Compound, Symmetry, System, Functional, Result
PbOs2O6, "Pnma, #62", -, DFT (r2SCAN), ρ 9.94 g/cm³; decomposition energy (negative if stable) 25 meV/atom; E_coh per atom 5.20 eV per atom
LiCo2F5, "I41/amd, #141", -, r2SCAN+U, maximum altermagnetic spin splitting 0.29 eV; average AM spin splitting 0.052 eV; E(lowest non-altermagnetic order) − E(lowest altermagnetic order) 2.1 meV per magnetic atom
Cs2TlSbCl6, R-3, -, r2SCAN+rVV10, mean atomic volume 34 Å³ per atom
U5C2S2, "R-3m, #166", -, DFT (r2SCAN), weight gain in the first step of iron uptake 37.1 %
Cs3W5S10F3, P-1, -, "r2SCAN+rVV10, under hydrostatic pressure", bulk modulus under hydrostatic pressure 21 GPa
HfBrCl, P21/m, -, HSEsol, theoretical lowest direct bandgap 1.15 eV; ρ 6.48 g/cm³; decomposition energy (negative if stable) 79 meV/atom
Mn5O8, "C2/m, #12", transition: Néel, r2SCAN+U fit to orders, θ_CW (fit to energies of magnetic configurations) 98 K; magnon bandwidth from energy mapping 45 meV; spin-wave velocity (total-energy mapping) 1.9 km s⁻¹
ReCl4, I4/mmm, -, r2SCAN+rVV10, ρ 4.71 g/cm³; E_coh per atom 3.27 eV per atom; density of states at the Fermi level 0.25 per eV per atom
EuMg, "Pm-3m, #221", -, DFT (r2SCAN), mean atomic volume 33 Å³ per atom
Y2Re2Si2B, "I4/mmm, #139", -, DFT (r2SCAN), mean atomic volume 18 Å³ per atom
Mn2Fe2PdZn, "P4/nmm, #129", -, DFT (r2SCAN), formation energy from the elements -0.2 eV per atom
LuCu4Ag, "F-43m, #216", -, DFT (r2SCAN), G-modulus 46 GPa; Young's modulus 122 GPa
Li4Cr2TcO7, "Cm, #8", -, r2SCAN+rVV10, formation energy from the elements -2.3 eV per atom
Rb2SnF6, "P-3m1, #164", -, r2SCAN0, formation energy from the elements -3.0 eV per atom
Cs4RbCl5, "Cmcm, #63", -, DFT-PBE, net magnetization 0.0 Bohr magnetons per atom
La3TiBi5, "P63/mcm, #193", -, DFT-PBE, ρ 9.21 g/cm³; decomposition energy (negative if stable) -35 meV/atom; E_coh per atom 4.20 eV per atom; density of states at the Fermi level 0.34 per eV per atom